Computed values

SrTaNO2 in #108 by DFT-HSE06 → computed band gap 2.83 eV; vs experimental value: SrTaNO2 (perovskite, I4/mcm): optical gap 2.1 eV (powder, from absorption onset wavelength, diffuse reflectance)
GaAl6P4As3 in #160, +1% biaxial strain in the (11-20) plane by r²SCANh → computed band gap 2.07 eV
scheelite-type barium tungsten oxide in #88, at 3 GPa by DFT-HSE06 → computed band gap 6.33 eV
AgHg2AlTe4 in I-42m by DFT-r2SCAN → computed band gap 0.51 eV
Al3BN2P2 in #115 by DFT-HSE06 → computed band gap 1.06 eV
Sr2IrRuFe2Sn4 in #21 by HSEsol → computed band gap 0.00 eV
MoWN2 in #187 by DFT-HSE06 → computed band gap 0.00 eV
ZnPbF6 in #148 by HLE17 → computed band gap 2.21 eV
LuFCl2 in #15, at 4 GPa by DSH → computed band gap 7.98 eV
W2TiMoSe8 in #25, +1.5% shear strain between [010] and [100] by DFT-HSE06 → computed band gap 0.00 eV
CsRbLiInH6 in #156, +1.6% biaxial strain in the (0001) plane, other dimensions held by HISS+SOC → computed band gap 2.92 eV
LiBa2AgP2 in #187 by mBJ → computed band gap 0.95 eV
Ba2Zn2PSbF2 in #99 by DFT-HSE06 → computed band gap 0.59 eV
CdSiTeO6 in #149 by r²SCAN0 → computed band gap 5.80 eV
Ir2NiPt2 in #166 by PBEsol+DMFT → computed band gap 0.00 eV
Ba2CaSeO6 in Fm-3m by DD-RSH-CAM → computed band gap 5.99 eV